First-principles data

| crystal | symmetry | functional | R at λ = 450 nm [%] | R at λ = 550 nm [%] | R at λ = 633 nm [%] | R at λ = 650 nm [%] |
|---|---|---|---|---|---|---|
| Pd6SiSb2 | P-62m | r2SCAN meta-GGA | 52 | 61 | 60 | 59 |
| Al5Rh4Mn | P4/mmm | r2SCAN meta-GGA | 44 | 46 | 51 | 51 |